Calculated properties

r2SCAN predicts that ScW$_{2}$Mn$_{9}$ (#5) has an E$_{f}$ of 0.12 eV per atom.
r2SCAN predicts that Zr2RhPt5 (Pbam) has a DOS at E$_{F}$ of 0.42 per eV per atom.
r²SCAN+rVV10 gives C$_{22}$H$_{22}$CoN$_{4}$O$_{6}$ (#2) an E$_{f}$ of -0.25 eV per atom.
r²SCAN + spin-orbit coupling gives KRhTe2 (R-3m) a valence-band spin splitting of 0.00 meV, a valence-band spin-splitting coefficient α of 0.00 eV Å, a spin splitting of the conduction band of 0.00 meV and a conduction-band spin-splitting coefficient α of 0.00 eV Å.